Computed values

We ran PBEsol on GeSiO4 [P21/c] (+0.75% uniaxial strain along [001]) and found that its a-axis lattice constant is 5.129 angstrom, its b is 4.303 angstrom, its unit-cell edge length c is 5.156 angstrom, its volumetric mass density is 5.274 g/cm3, its avg. NN distance r<sub>NN</sub> is 1.789 angstrom and its shortest bond length from Si to its first coordination sphere is 1.758 angstrom.